| Compound | Space group | System | Functional | Remark | Result |
|---|---|---|---|---|---|
| ordered Sc0.6Ga0.4N(1 0 0) | C2/m | 3.5 Å thin film | LDA | - | conduction band minimum below the vacuum level 4.92 eV |
| ordered BaSi0.5Ge1.5 | C222_1 | - | PET-OMat-S (machine-learned potential) | - | mean atomic volume 28.2 Å^3/atom |
| TaNbN | P31m | neutral missing Ta atom (v(Ta)), 27-atom supercell, elemental reference states | PBEsol | - | E_form 3.01 eV |
| CuCdHfSnO6 | R3 | - | r2SCAN+rVV10 | - | magnetization M 0.10 μB per atom |
| Fe3Co | R-3m | Zn substituting for Co, 20% Zn | LDA | - | unit cell dimension a 7.818 Å; c lattice constant 2.391 Å; mean dopant–neighbour distance over the 8 closest atoms 2.426 Å; relative change in mean atomic volume 0.591 % |
| NiRu3Al4 | Im-3m | - | r2SCAN | - | enthalpy of formation -0.76 eV per atom |
| ordered WS0.25Se1.75 | P3m1 | neutral missing W atom (v(W)) (site 1 of 4), 36-atom supercell, elemental reference states | PBE+D3(BJ) | doubtful | E_form 4.87 eV |
| MoSSe | P-6m2 | Sb substituting for Se, under +2% of biaxial strain in the (0001) plane, 1 in 8 | rev-vdW-DF2 | doubtful: the moment doesn't fit the electron count, so bands are partly filled on this k-mesh | net spin magnetisation per cell 0.688 μB; highest spin moment of any atom 0.094 μB |
| Sc5InN6 | P-3m1 | Si dopant on an In site (Si(In)), substitution level 1/4 | LDA | doubtful | substitution energy E_sub -1.55 eV |
| MgCd2Te3(11-20) | P3m1 | 4.7 Å thin film | PBE | - | surface energy per unit area 0.20 J m-2 |
| K3B2Nb3O12 | P31m | Ba dopant on a K site (Ba(K)), substitution level 1/6 | LDA | doubtful: it includes the strain energy of another functional's geometry | substitution energy E_sub -2.39 eV |
| ordered Cd0.25Zn0.75S | - | slab cut parallel to the (11-20) plane, thickness: approx. 8 Å, indexing: ordered cell | revPBE | - | ionization potential 6.10 eV |